Calculated properties

Crystal; System; Theory; Remark; Result
gaseous Ru(PhEt)(C4H6); name: (butadiene)(ethylbenzene)ruthenium; G0W0@ωB97X-D3(BJ)//ωB97X-D3(BJ); not checked against measurements; "binding energy of occupied level 13 counted down from the HOMO, degenerate levels counted once 15.0 eV; binding energy of occupied level 14 counted down from the HOMO, degenerate levels counted once 15.3 eV; binding energy of occupied level 15 counted down from the HOMO, degenerate levels counted once 15.8 eV; binding energy of occupied level 16 counted down from the HOMO, degenerate levels counted once 16.1 eV; binding energy of occupied level 17 counted down from the HOMO, degenerate levels counted once 17.0 eV; binding energy of occupied level 18 counted down from the HOMO, degenerate levels counted once 17.5 eV"
gaseous PtBr2; name: platinum dibromide; G0W0@ωB97X-D3(BJ)//ωB97X-D3(BJ); not checked against measurements; "binding energy of occupied level 13 counted down from the HOMO, degenerate levels counted once 24.3 eV; binding energy of occupied level 14 counted down from the HOMO, degenerate levels counted once 24.8 eV"
gaseous W(SiMe3)F5; name: pentafluoro(trimethylsilyl)tungsten; G0W0@ωB97X-D3(BJ)//ωB97X-D3(BJ); not checked against measurements; "binding energy of occupied level 13 counted down from the HOMO, degenerate levels counted once 15.8 eV; binding energy of occupied level 14 counted down from the HOMO, degenerate levels counted once 15.9 eV; binding energy of occupied level 15 counted down from the HOMO, degenerate levels counted once 16.8 eV; binding energy of occupied level 16 counted down from the HOMO, degenerate levels counted once 16.9 eV; binding energy of occupied level 17 counted down from the HOMO, degenerate levels counted once 17.0 eV; binding energy of occupied level 18 counted down from the HOMO, degenerate levels counted once 17.7 eV"
gaseous PtOBr2; name: dibromooxoplatinum; G0W0@ωB97X-D3(BJ)//ωB97X-D3(BJ); "not checked against measurements; a ground state's spin is unsure"; "binding energy of occupied level 13 counted down from the HOMO, degenerate levels counted once 13.3 eV; binding energy of occupied level 14 counted down from the HOMO, degenerate levels counted once 13.3 eV; binding energy of occupied level 15 counted down from the HOMO, degenerate levels counted once 13.7 eV; binding energy of occupied level 16 counted down from the HOMO, degenerate levels counted once 14.2 eV; binding energy of occupied level 17 counted down from the HOMO, degenerate levels counted once 14.5 eV; binding energy of occupied level 18 counted down from the HOMO, degenerate levels counted once 14.9 eV"
gaseous PH(CF3); name: hydrido(trifluoromethyl)phosphorus; G0W0@ωB97X-D3(BJ)//ωB97X-D3(BJ); not checked against measurements; "binding energy of occupied level 13 counted down from the HOMO, degenerate levels counted once 23.9 eV; binding energy of occupied level 14 counted down from the HOMO, degenerate levels counted once 24.0 eV; binding energy of occupied level 15 counted down from the HOMO, degenerate levels counted once 38.2 eV; binding energy of occupied level 16 counted down from the HOMO, degenerate levels counted once 40.9 eV"
gaseous HfCp2H; name: bis(cyclopentadienyl)hydridohafnium; G0W0@ωB97X-D3(BJ)//ωB97X-D3(BJ); not checked against measurements; "binding energy of occupied level 13 counted down from the HOMO, degenerate levels counted once 38.7 eV; binding energy of occupied level 14 counted down from the HOMO, degenerate levels counted once 39.2 eV"
gaseous RhF5; name: rhodium pentafluoride; G0W0@ωB97X-D3(BJ)//ωB97X-D3(BJ); not checked against measurements; "binding energy of occupied level 13 counted down from the HOMO, degenerate levels counted once 18.4 eV; binding energy of occupied level 14 counted down from the HOMO, degenerate levels counted once 18.8 eV; binding energy of occupied level 15 counted down from the HOMO, degenerate levels counted once 19.0 eV; binding energy of occupied level 16 counted down from the HOMO, degenerate levels counted once 19.5 eV; binding energy of occupied level 17 counted down from the HOMO, degenerate levels counted once 19.6 eV; binding energy of occupied level 18 counted down from the HOMO, degenerate levels counted once 20.0 eV"
gaseous SiH3(dmp); name: (3-dimethylaminopropyl)silane; G0W0@ωB97X-D3(BJ)//ωB97X-D3(BJ); -; "binding energy of occupied level 13 counted down from the HOMO, degenerate levels counted once 16.4 eV; binding energy of occupied level 14 counted down from the HOMO, degenerate levels counted once 17.2 eV; binding energy of occupied level 15 counted down from the HOMO, degenerate levels counted once 19.1 eV"
gaseous Ru(Me-amd); name: (N,N'-dimethylacetamidinato)ruthenium; G0W0@ωB97X-D3(BJ)//ωB97X-D3(BJ); "not checked against measurements; a ground state's spin is unsure"; "binding energy of occupied level 13 counted down from the HOMO, degenerate levels counted once 11.4 eV; binding energy of occupied level 14 counted down from the HOMO, degenerate levels counted once 11.5 eV; binding energy of occupied level 15 counted down from the HOMO, degenerate levels counted once 13.2 eV; binding energy of occupied level 16 counted down from the HOMO, degenerate levels counted once 13.6 eV; binding energy of occupied level 17 counted down from the HOMO, degenerate levels counted once 14.0 eV; binding energy of occupied level 18 counted down from the HOMO, degenerate levels counted once 14.3 eV"
gaseous RuCl3(NH2); name: amidotrichlororuthenium; G0W0@ωB97X-D3(BJ)//ωB97X-D3(BJ); not checked against measurements; "binding energy of occupied level 13 counted down from the HOMO, degenerate levels counted once 18.6 eV; binding energy of occupied level 14 counted down from the HOMO, degenerate levels counted once 24.1 eV; binding energy of occupied level 15 counted down from the HOMO, degenerate levels counted once 24.9 eV; binding energy of occupied level 16 counted down from the HOMO, degenerate levels counted once 27.9 eV"
gaseous GeCl3(Me-amd); name: trichloro(N,N'-dimethylacetamidinato)germane; G0W0@ωB97X-D3(BJ)//ωB97X-D3(BJ); -; "binding energy of occupied level 13 counted down from the HOMO, degenerate levels counted once 14.6 eV; binding energy of occupied level 14 counted down from the HOMO, degenerate levels counted once 15.0 eV; binding energy of occupied level 15 counted down from the HOMO, degenerate levels counted once 15.3 eV; binding energy of occupied level 16 counted down from the HOMO, degenerate levels counted once 16.4 eV; binding energy of occupied level 17 counted down from the HOMO, degenerate levels counted once 17.3 eV; binding energy of occupied level 18 counted down from the HOMO, degenerate levels counted once 17.6 eV"
gaseous Y(EtCp); name: (ethylcyclopentadienyl)yttrium; G0W0@ωB97X-D3(BJ)//ωB97X-D3(BJ); "not checked against measurements; a ground state's spin is unsure"; "binding energy of occupied level 13 counted down from the HOMO, degenerate levels counted once 17.8 eV; binding energy of occupied level 14 counted down from the HOMO, degenerate levels counted once 18.2 eV; binding energy of occupied level 15 counted down from the HOMO, degenerate levels counted once 20.5 eV; binding energy of occupied level 16 counted down from the HOMO, degenerate levels counted once 22.5 eV; binding energy of occupied level 17 counted down from the HOMO, degenerate levels counted once 24.8 eV; binding energy of occupied level 18 counted down from the HOMO, degenerate levels counted once 27.0 eV"